adsorbate-free In2O3(111) (bixbyite), reaction InCl3(TMEDA)* + 3 H* (on O) → In vacancy holding 3 H + InCl3(TMEDA)(g) (TMEDA = tetramethylethylenediamine) at a top In atom (originally bonded to 5 O), cell area 1.78 nm² / ωB97M-V//r2SCAN+rVV10 (remark: not checked against measurements; a state may be metastable; the last uptake includes an O atom's return to its site) / E_des of the etch product: 3.19 eV
ZrO2(-111) (monoclinic, fluorinated surface, 18.0 F/nm²), reaction Zr(HCOO)4* → Zr vacancy + Zr(HCOO)4(g) at a top Zr atom (originally bonded to already come out onto the surface, 6.4 Å from its site, and has 6 F), after surface restructuring, in a cell of 1.33 nm² / ωB97M-V//r2SCAN+rVV10 (remark: not checked against measurements; includes a rearrangement of the surface; the surface has many rebuilt forms, and lower ones may exist; the surface is metastable, as it has a lower form) / E_des of the etch product: 4.18 eV
AlOF in the amorphous phase, reaction Al(HCOO)3* → Al vacancy + Al(HCOO)3(g) at a top Al atom (originally bonded to 4 F and 2 O), after surface restructuring, in a cell of 1.39 nm² / HSE06-D3(BJ)//r2SCAN+rVV10 (remark: not checked against measurements; a state may be metastable; one site of one small amorphous model) / E_des of the etch product: 5.23 eV
β-ZrF4(100) with one added ZrF4 unit, reaction Zr(CH3)2* + 2 F* → ZrF2(CH3)2(g) at the added Zr atom (originally bonded to 6 F), cell area 1.54 nm² / r2SCAN+rVV10 (remark: not checked against measurements) / E_des of the etch product: 2.08 eV
(100) surface of β-ZrF4, reaction ZrCl* + 3 F* → Zr vacancy + ZrF3Cl(g) at a top Zr atom (originally bonded to 6 F), cell area 1.54 nm² / RPBE//r2SCAN+rVV10 (remark: not checked against measurements) / E_des of the etch product: 0.50 eV
clean MgO(100) surface, reaction Mg(Me2amd)2* + 2 H* (on O) → Mg vacancy holding 2 H + Mg(Me2amd)2(g) (Me2amd = N,N'-dimethylacetamidinate) at a top Mg atom (originally bonded to 5 O), cell area 1.41 nm² / rev-vdW-DF2//r2SCAN+rVV10 (remark: not checked against measurements; a state may be metastable) / E_des of the etch product: 2.40 eV
SnF4(001) surface, reaction Sn(py)2* + 4 F* → Sn vacancy + SnF4(py)2(g) (py = pyridine) at a top Sn atom (originally bonded to 6 F), cell area 1.65 nm² / HSE06-D3(BJ)//r2SCAN+rVV10 (remark: not checked against measurements; a state may be metastable) / E_des of the etch product: 3.85 eV
MnCl2(10-14) surface, reaction Mn(CH3)2* → Mn vacancy + Mn(CH3)2(g) at a top Mn atom (originally bonded to 5 Cl), cell area 1.58 nm² / HSE06-D3(BJ)//r2SCAN+rVV10 (remark: not checked against measurements; a state may be metastable) / E_des of the etch product: 1.96 eV
GaF3(01-12) with a single GaF3 unit added, reaction GaCl* + 2 F* → GaF2Cl(g) at the added Ga atom (originally bonded to 6 F), cell area 2.01 nm² / RPBE//r2SCAN+rVV10 (remark: not checked against measurements) / E_des of the etch product: 0.88 eV
HfF4(100) with a single HfF4 unit added, reaction HfBr* + 3 F* → HfF3Br(g) at the added Hf atom (originally bonded to 6 F), cell area 1.52 nm² / r2SCAN+rVV10 (remark: not checked against measurements) / E_des of the etch product: 2.03 eV
MgCl2(10-14) surface, reaction Mg(OCH3)* + Cl* → Mg vacancy + MgCl(OCH3)(g) at a top Mg atom (originally bonded to 5 Cl), cell area 1.56 nm² / rev-vdW-DF2//r2SCAN+rVV10 (remark: not checked against measurements) / E_des of the etch product: 3.69 eV
(10-10) surface of fluorinated wurtzite-type ZnO, 11.9 F atoms/nm², reaction Zn(py)* + 2 F* → Zn vacancy + ZnF2(py)(g) (py = pyridine) at a top Zn atom (originally bonded to 4 F and 1 O), cell area 1.34 nm² / rev-vdW-DF2//r2SCAN+rVV10 (remark: not checked against measurements; a state may be metastable; the surface is metastable, as it has a lower form) / E_des of the etch product: 2.19 eV
MgF2(110) surface, reaction Mg(acac)2* → Mg vacancy + Mg(acac)2(g) at a top Mg atom (originally bonded to 5 F), cell area 1.58 nm² / rev-vdW-DF2//r2SCAN+rVV10 (remark: not checked against measurements; a state may be metastable) / E_des of the etch product: 4.00 eV
fluorine-passivated α-Al2O3(0001) with 15.3 fluorine atoms per nm², reaction Al(CH3)2* + F* → Al vacancy + AlF(CH3)2(g) at a top Al atom (originally bonded to 3 O and 3 F), cell area 1.37 nm² / HSE06-D3(BJ)//r2SCAN+rVV10 (remark: not checked against measurements) / E_des of the etch product: 2.29 eV
fluorinated β-Ga2O3(010), θ(F) = 11.6 nm⁻², reaction Ga(py)* + 3 F* → Ga vacancy + GaF3(py)(g) (py = pyridine) at a top Ga atom (originally bonded to 3 F and 2 O), cell area 1.37 nm² / RPBE//r2SCAN+rVV10 (remark: not checked against measurements; the surface is metastable, as it has a lower form) / E_des of the etch product: 1.92 eV
α-AlF3(01-12), five-coordinated site, reaction AlI2* + F* → Al vacancy + AlFI2(g) at a top Al atom (originally bonded to 5 F), cell area 1.92 nm² / HSE06-D3(BJ)//r2SCAN+rVV10 (remark: not checked against measurements; a state may be metastable) / E_des of the etch product: 3.75 eV
fluorinated rutile SnO2(110), with 9.3 F per nm², reaction Sn(CH3)2* + 2 F* → Sn vacancy + SnF2(CH3)2(g) at a top Sn atom (originally bonded to 5 O and 1 F), 1.29 nm² cell / rev-vdW-DF2//r2SCAN+rVV10 (remark: not checked against measurements; a state may be metastable; sensitive to the slab's thickness) / E_des of the etch product: 2.38 eV
Rh(111) slab with an adatom, reaction Rh(hfac)3* → Rh(hfac)3(g) at the added Rh atom (originally bonded to 3 Rh), cell area 1.55 nm² / rev-vdW-DF2//r2SCAN+rVV10 (remark: not checked against measurements; a state may be metastable; crowded by its periodic images; its electronic state is in doubt; r2SCAN+rVV10's magnetism here may be an artefact) / E_des of the etch product: 3.16 eV
clean Cu2O(111) surface, reaction Cu(acac)* + H* (on O) → Cu vacancy holding 1 H + Cu(acac)(g) at a top Cu atom (originally bonded to 1 O), cell area 1.24 nm² / HSE06-D3(BJ)//r2SCAN+rVV10 (remark: not checked against measurements; its electronic state is in doubt) / E_des of the etch product: 3.91 eV
chlorinated monoclinic HfO2(-111) surface at a Cl coverage of 9.2 nm⁻², reaction Hf(tfac)2* + 2 Cl* → Hf vacancy + HfCl2(tfac)2(g) (tfac = trifluoroacetylacetonate) at a top Hf atom (originally bonded to 4 O and 3 Cl), cell area 1.31 nm² / HSE06-D3(BJ)//r2SCAN+rVV10 (remark: not checked against measurements; includes the strain of a crowded layer; may include a rearrangement of the surface) / E_des of the etch product: 2.27 eV
CaF2(111) surface, reaction Ca(hfac)* + F* → Ca vacancy + CaF(hfac)(g) at a top Ca atom (originally bonded to 7 F), cell area 1.52 nm² / r2SCAN+rVV10 (remark: not checked against measurements) / E_des of the etch product: 5.63 eV
LaF3(0001) surface, reaction La(NMe2)2* + F* → La vacancy + LaF(NMe2)2(g) at a top La atom (originally bonded to 9 F), cell area 1.33 nm² / ωB97M-V//r2SCAN+rVV10 (remark: not checked against measurements; a state may be metastable) / E_des of the etch product: 6.08 eV
LaCl3(10-10) surface, reaction La(CH3COO)* + 2 Cl* → La vacancy + LaCl2(CH3COO)(g) at a top La atom (originally bonded to 8 Cl), cell area 1.96 nm² / r2SCAN+rVV10 (remark: not checked against measurements) / E_des of the etch product: 5.03 eV
ZnF2(110), reaction Zn(NH3)* + 2 F* → Zn vacancy + ZnF2(NH3)(g) at a top Zn atom (originally bonded to 5 F), 1.65 nm² cell / RPBE//r2SCAN+rVV10 (remark: not checked against measurements) / E_des of the etch product: 2.13 eV